Computed values

r2SCAN+rVV10 predicts that an unsupported 6-cation-layer Hf0.5Zr0.5O2 (-111) slab cleaved from the monoclinic P21/c phase (Hf and Zr in alternate planes, bare, doped with 1 Ge for Hf per 44 Å² cell, dopants in the second cation layer) (remark: not checked against measurements) has a mean change on doping in the bond vectors of cation layer 1 (counted from the face near the dopants) of 0.12 Å, a mean change on doping in the bond vectors of cation layer 2 (counted from the face near the dopants) of 0.23 Å, a mean change on doping in the bond vectors of cation layer 3 (counted from the face near the dopants) of 0.11 Å, a mean change on doping in the bond vectors of cation layer 4 (counted from the face near the dopants) of 0.05 Å, a mean change on doping in the bond vectors of cation layer 5 (counted from the face near the dopants) of 0.02 Å and a mean change on doping in the bond vectors of cation layer 6 (counted from the face near the dopants) of 0.01 Å.